When CsAg2I2Br (P21/m) is calculated with r2SCAN+rVV10, the energy above hull is 7 meV/atom, the cohesive energy is 2.78 eV/atom, the density is 5.32 g/cm³ and the formation energy with spin-orbit coupling is -0.850 eV/atom.

When C<sub>17</sub>H<sub>13</sub>AgClN<sub>3</sub>O<sub>4</sub>S (No. 2) is calculated with r2SCAN+rVV10, the elastic constant (C24) is 0.0 GPa, the elastic constant (C25) is -0.8 GPa, the elastic constant (C26) is -4.7 GPa, the elastic constant (C34) is 15.8 GPa, the elastic constant (C35) is -29.2 GPa and the elastic constant (C36) is -6.1 GPa.

When La<sub>6</sub>RhSe<sub>5</sub> (No. 12) is calculated with r2SCAN+rVV10, the mean Bader basin volume (La) is 23.2 Å³, the mean Bader basin volume (Rh) is 33.6 Å³ and the mean Bader basin volume (Se) is 32.7 Å³.

We ran DFT (r2SCAN) on Ba<sub>6</sub>CuAg (No. 163) and found that its elastic constant (C11) is 19.0 GPa, its elastic constant (C12) is 6.8 GPa, its elastic constant (C13) is 5.9 GPa, its elastic constant (C33) is 22.8 GPa, its elastic constant (C44) is 5.4 GPa and its elastic constant (C15) is -0.7 GPa.

When BaAg<sub>2</sub>GeSe<sub>2</sub>S<sub>2</sub> (No. 5) is calculated with r2SCAN+rVV10, the field gradient Vzz (Ag) is 11.2 ×10²¹ V/m², the field gradient's asymmetry (Ag) is 0.03, the field gradient Vzz (Ba) is -2.48 ×10²¹ V/m², the field gradient's asymmetry (Ba) is 0.23, the quadrupole coupling size (Ba) is 14.2 MHz and the highest NQR line (Ba) is 7.14 MHz.

We ran r2SCAN + spin-orbit coupling on RbAg<sub>2</sub>SbS<sub>4</sub> (No. 121) and found that its valence spin splitting is 0.00 meV and its conduction spin splitting is 0.00 meV.

We ran DFT (r2SCAN) on Sr2PdZnAl6 (R-3) and found that its width of hyperbolic range is 0.00 eV and its mean interband ε2 from 800 to 2500 nm is 39.

When YTiAs (No. 139) is calculated with DFT (r2SCAN), the states at the Fermi level per eV per atom of its element (Y 4d) is 0.80, the states at the Fermi level per eV per atom of its element (Ti 3d) is 0.84, the states at the Fermi level per eV per atom of its element (As 4s) is 0.003 and the states at the Fermi level per eV per atom of its element (As 4p) is 0.047.

When Sc<sub>2</sub>TiTe<sub>4</sub> (No. 12) is calculated with r2SCAN+rVV10, the largest spin moment within a sphere is 1.28 μB.

When CaCTeO5 (Pbca) is calculated with DFT (r2SCAN), the electron density of states mass is 2.7 m_e, the effective density of conduction states at 300 K is 1.1e+20 per cm³, the distance to the next conduction band is 0.00 eV, the hole mass is 4.1 m_e, the hole density of states mass is 3.4 m_e and the effective density of valence states at 300 K is 1.6e+20 per cm³.

When La<sub>2</sub>Mn<sub>3</sub>Sn<sub>5</sub> (No. 72) is calculated with DFT (r2SCAN), the net moment is 0.00 μB/atom.

When SrHfCl<sub>6</sub> (No. 148) is calculated with r2SCAN+rVV10, the energy of formation is -2.44 eV/atom.

When C<sub>8</sub>H<sub>14</sub>N<sub>4</sub>OS (No. 2) is calculated with r2SCAN+rVV10, the field gradient Vzz (O) is -15.2 ×10²¹ V/m², the field gradient's asymmetry (O) is 0.21, the quadrupole coupling size (O) is 9.39 MHz, the highest NQR line (O) is 2.79 MHz, the field gradient Vzz (S) is -21.7 ×10²¹ V/m² and the field gradient's asymmetry (S) is 0.90.

When Nb<sub>2</sub>Co<sub>2</sub>Pd (No. 127) is calculated with DFT (r2SCAN), the interband ε2 (0.5 eV) is 59, the interband ε2 (0.75 eV) is 55, the interband ε2 (1 eV) is 43, the interband ε2 (1.25 eV) is 35, the interband ε2 (1.5 eV) is 30 and the interband ε2 (2 eV) is 28.

When Sc2ZrRh3 (Cmmm) is calculated with DFT (r2SCAN), the unscreened plasma energy of free electrons is 5.07 eV, the least unscreened plasma energy over polarisations is 4.58 eV, the lowest plasmon is 11.23 eV, the plasmonic quality −ε1/ε2 at 633 nm is 0.25, the sunlight absorbed by an opaque piece is 44 % and the daylight through a 10 nm film is 42 %.

When TlAgMnCl<sub>4</sub> (No. 11) is calculated with r2SCAN+U+rVV10, the volume is 25.8 Å³/atom.